α-cristobalite SiO2(101) surface with 4.9 single silanol groups per nm², Hf atom (in Cl2HfO; bonded to O and 2 Cl, and to 2 O of the surface) of the adsorbed product of the step O-HfCl3* + O → O-HfOCl2* + Cl (earlier: HfCl4 binds at O-H and loses Cl as HCl), adsorption density 0.61 nm⁻² by r2SCAN on r2SCAN+rVV10 geometries (remark: the product may have lower forms; less sure, as electrons probably drifted into a level that the hole pulls down) -> Q_Bader of Hf (final state, incl. core-hole charge) 2.58 e, adsorbate Bader electron gain in the core-hole state (overstates charge transfer) 0.41
Si, pair made of an interstitial hydrogen atom and a substitutional gold dopant (H_i–Au_Si), charge -1, spin 1/2, about C1 symmetry, nucleus: H with 1 Au at 1.62 Å, part of the defect, 2.62 Å from the atom with the most spin by PBEsol on HSE06 geometries -> ¹H isotropic hyperfine coupling constant -5.33 MHz, ¹H dipolar hyperfine coupling T (A∥ = a_iso + 2T) -1.35 MHz, local spin population from Voronoi analysis 0.019 electrons
the gas-phase dissociation HfH(vinyl)3 → Hf(vinyl)3 + H by ωB97M-V//ωB97X-D3(BJ) (remark: not checked against measurements) -> BDE at 0 K 3.36 eV
Al at the Σ3 (111)[1-10] symmetric tilt grain boundary in fcc Cu, most stable site, one solute atom per 0.66 nm² by DFT-r2SCAN -> nearest Cu neighbour distance from the Al solute 2.54 Å, Bader charge on the Al solute atom 1.75 e, Voronoi volume of the Al solute 11.6 Å3